First-principles data

With HSE06 on r2SCAN geometries, we obtain for an O atom (bonded to 2 In and 1 Ga; 3.15 Å from the defect) at interstitial H (charge -1; as H on metal; nearest metals In at 1.8 Å, In at 2.0 Å, Ga at 2.7 Å, Ga at 2.9 Å and Ga at 3.0 Å) in a-In-Ga-O (cation ratio In:Ga = 1:2) (remark: such values missed their lab check; a learned potential made the glass; usually not the lowest form at this charge) a ¹⁷O quadrupolar coupling constant C_Q of 5.32 MHz. Calculations on tantalum replacing hafnium adjacent to yttrium replacing hafnium in m-HfO2 (energetically preferred configuration in each charge state) with HSE06 hybrid DFT (remark: not checked against measurements) yield a relaxation volume ΔV_rel of the 0 charge state of 3.2 Å³, a formation energy sensitivity to equibiaxial tensile strain in the (001) plane for the defect with charge 0, ∂E_form/∂ε of -51 meV/% and a slope of defect formation energy vs. axial tensile strain, uniaxial stress in the [100] direction, q = 0 of -19 meV/%. Calculations on *CH2C(O)CHCHCHCH + *O → *CH2C(O)CHCHCHC + *OH on Pt(111) with RPBE//rev-vdW-DF2 yield a barrier height from the separately adsorbed reactants of 1.66 eV. With rev-vdW-DF2//r2SCAN+rVV10, we obtain for the reaction O-VO(OiPr)2* + H2O → O-V(OH)2(OiPr)2* (addition across a double bond; following O-H* + VO(OiPr)3 → O-VO(OiPr)2* + iPrOH; the grafted V is bonded to one O of the surface) on SiO2(101) surface (α-cristobalite) bearing 4.9 OH/nm² as single silanols (lateral cell area of 1.63 nm²) (remark: not checked against measurements) an E_ads before reaction (negative = bound) of -0.68 eV, a product energy referenced to the separated reactants of 0.24 eV and a reaction energy at the most stable site found, from separated reactants to product of 0.13 eV. Calculations on the planar-constrained layered hexagonal phase of Al0.67Sc0.33N with 4.17% of the cations replaced by Zn and 4.17% of the anions by O (stress-free, Al30Sc16Zn2N46O2 SQS supercell, one configuration) with r2SCAN+rVV10 (remark: not checked against measurements) yield an energy difference from the wurtzite phase, E − E_wurtzite of 83.1 meV per formula unit. Calculations on one impact of a neutral 35 eV Ar atom on self-supported h-BN sheet one atomic layer thick (incident along the normal, aimed at a point 0.1 Å from the middle of the widest gap between the top atoms, on a line that passes 1.35 Å from N at the top and 1.38 Å from B at the top, slab at 0 K, at the moment of the greatest force on the projectile) with r2SCAN meta-GGA (remark: not checked against measurements; one trajectory, not a mean) yield a potential energy change ΔE_pot from the resting slab and far-off projectile of 16.32 eV. With r2SCAN meta-GGA, we obtain for wurtzite AlN with Mg on 12.5% of the cation sites and W on 4.17% of the cation sites (stress-free, one quasi-random Al40Mg6W2N48 cell, uniform polarization reversal through the layered hexagonal structure) (remark: not checked against measurements) a ferroelectric switching energy barrier of 145.6 meV per formula unit, an energy of the switched state referenced to the as-built state, dopants staying on the same sites of 2.4 meV per formula unit and a spontaneous polarization Ps (half the switched charge along c) of 126.0 μC/cm². Calculations on silver replacing aluminum in PtAl2 (Fm-3m) with r2SCAN meta-GGA yield a Bader charge on Ag of -0.12 e, an Ag site moment, m(Ag) of 0 μ_B, a trace of the relaxation volume tensor of 3.8 Å³, a shortest Ag-Pt interatomic distance of 2.68 angstrom and a shortest Ag-Al interatomic distance of 2.94 angstrom.